Computed values

Q: What does r²SCAN molecular dynamics give for the recoil ejection of CuBr from the surface of clean Cu(111) + 6.1 Br/nm² (single trajectory, E_recoil = 6.232 eV, whole-group kick of CuBr (shared ligands counted) outward along the surface normal, 9 Cu-Cu + 2 Br-Cu anchoring bonds, Cu depth 2.03 Å below the highest atom, 0.66 nm² cell at 0 K)?
A: The vertical displacement of CuBr at 20.69 fs is 0.590 Å, the vertical displacement of CuBr at 36.86 fs is 1.01 Å, the vertical displacement of CuBr at 59.95 fs is 1.58 Å, the vertical displacement of CuBr at 81.25 fs is 2.05 Å, the vertical displacement of CuBr at 106.4 fs is 2.56 Å and the vertical displacement of CuBr at 131.56 fs is 3.02 Å.